First-principles data

compound, functional, result
trigonal germanium dioxide (101̄0) covered by monoclinic molybdenum dioxide (100), r2SCAN+rVV10, shortest distance across 1.76 Å
C2/m As2Te3(100) on Fm-3m K2Te(111), r2SCAN+rVV10 with HSE06 band edges, valence offset (film less substrate) -0.0180 eV; conduction offset (film less substrate) -2.13 eV
magnesium iodide (0001) covered by tin(110), r2SCAN+rVV10, shortest distance across 3.84 Å; interface dipole 0.303 eV
junction between In₀.₉₃₇₅Ga₀.₀₆₂₅As and In₀.₈₇₅Al₀.₁₂₅P on a (001) AlAs₀.₂₅Sb₀.₇₅ substrate, HSE06 + spin-orbit coupling, electron barrier from the first layer into the second 0.627 eV; hole barrier from the first layer into the second 0.305 eV; theoretical first layer's gap 0.321 eV; theoretical second layer's gap 1.25 eV